First-principles data

* hexagonal tantalum(IV) carbide in P6₃mc, no. 186, neutral Ta vacancy (site 1 of 2), supercell of 32 atoms: GGA-PBEsol average DOS within approximately ±0.4 eV of the Fermi level 0.380 states/eV per atom
* trigonal PdNiSi in P31m, no. 157, Ga incorporated on the Si sublattice (next to 3 Ni and 6 Pd), 1 out of 9: DFT-LDA average DOS within approximately ±0.4 eV of the Fermi level 0.280 states/eV per atom
* Si5C in Imm2: SCAN average DOS within approximately ±0.4 eV of the Fermi level 0.060 states/eV per atom
* orthorhombic hafnium digermanide in Cmcm, no. 63, neutral H interstitial, supercell of 30 atoms: r²SCAN average DOS within approximately ±0.4 eV of the Fermi level 0.289 states/eV per atom
* rhombohedral Co₃NiSi₄ in R3, no. 146, Au incorporated on the Ni sublattice, 1 out of 4: rev-vdW-DF2 average DOS within approximately ±0.4 eV of the Fermi level 0.366 states/eV per atom
* tetragonal AuCuAl₄ in I422, no. 97, neutral Cu antisite on the Au site, supercell of 24 atoms: GGA-PBEsol average DOS within approximately ±0.4 eV of the Fermi level 0.340 states/eV per atom
* cubic Sr₄Bi₃ in I-43d, no. 220: DFT-LDA (remark: doubtful) average DOS within approximately ±0.4 eV of the Fermi level 0.565 states/eV per atom
* tetragonal Mg₃CdCu₈ in P-4m2, no. 115, neutral Cu antisite on the Mg site (next to 12 Cu and 4 Mg), supercell of 24 atoms: DFT-LDA average DOS within approximately ±0.4 eV of the Fermi level 0.359 states/eV per atom
* TiSe in Pnma, (010) surface, 5.1 Å film: GGA-PBEsol average DOS within approximately ±0.4 eV of the Fermi level 0.919 states/eV per atom
* monoclinic Nb₃S₂O₂ in Pm, no. 6: GGA-PBEsol average DOS within approximately ±0.4 eV of the Fermi level 0.415 states/eV per atom
* tetragonal HfZrN₂ in P4/mmm, no. 123, +1% biaxial strain in the (001) plane: r2SCAN+rVV10 average DOS within approximately ±0.4 eV of the Fermi level 0.301 states/eV per atom
* YAg4In in F-43m: DFT-LDA average DOS within approximately ±0.4 eV of the Fermi level 0.146 states/eV per atom
* orthorhombic WTiSi₂ in Pmm2, no. 25, neutral Si vacancy (next to 6 Si, 2 Ti and 4 W), supercell of 32 atoms: r²SCAN average DOS within approximately ±0.4 eV of the Fermi level 0.461 states/eV per atom
* tetragonal osmium(IV) oxide in P4₂/mnm, no. 136, neutral Os vacancy, supercell of 24 atoms: GGA-PBEsol average DOS within approximately ±0.4 eV of the Fermi level 0.616 states/eV per atom
* Ti3VWSi3 in P6322: rSCAN (remark: doubtful: the average over energy may be far from the value at the Fermi level itself, and can even change the other way) average DOS within approximately ±0.4 eV of the Fermi level 0.626 states/eV per atom
* hexagonal VMoN₂ in P6₃/mmc, no. 194, neutral Mo vacancy, supercell of 32 atoms: r²SCAN average DOS within approximately ±0.4 eV of the Fermi level 0.255 states/eV per atom
* Si3C in P-4m2: revTPSS average DOS within approximately ±0.4 eV of the Fermi level 0.133 states/eV per atom
* rhombohedral TiZrCN in R3m, no. 160, Sn incorporated on the Ti sublattice, 25% Sn-doped: GGA-PBEsol average DOS within approximately ±0.4 eV of the Fermi level 0.314 states/eV per atom
* cubic PtMg₂ in Fm-3m, no. 225, Zn incorporated on the Mg sublattice, 1 out of 16: GGA-PBE average DOS within approximately ±0.4 eV of the Fermi level 0.306 states/eV per atom
* rhombohedral Al₃In in R-3m, no. 166, Ga incorporated on the In sublattice, 1-in-9 doping, with -1.5% equibiaxial strain parallel to (111): r2SCAN+rVV10 average DOS within approximately ±0.4 eV of the Fermi level 0.383 states/eV per atom
* orthorhombic PtCoCuNi₅ in I2₁2₁2₁, no. 24: GGA-PBE average DOS within approximately ±0.4 eV of the Fermi level 1.357 states/eV per atom, spin polarization near the Fermi level -59.84 %, largest local magnetic moment (spin contribution) 1.845 μ_B, mixing enthalpy with respect to P4/mmm PtCoNi₆ and P4/mmm PtCoCu₆ 12.19 meV per atom
* Janus PtSSe, neutral Pt vacancy, supercell of 27 atoms: r²SCAN (remark: doubtful) average DOS within approximately ±0.4 eV of the Fermi level 0.227 states/eV per atom
* cubic LiPdGa₂ in Fm-3m, no. 225, neutral Li vacancy, supercell of 32 atoms: GGA-PBEsol average DOS within approximately ±0.4 eV of the Fermi level 0.242 states/eV per atom
* trigonal Ta₂NbC₃ in P-3m1, no. 164, neutral C vacancy (next to 6 Ta), supercell of 24 atoms: GGA-PBE average DOS within approximately ±0.4 eV of the Fermi level 0.356 states/eV per atom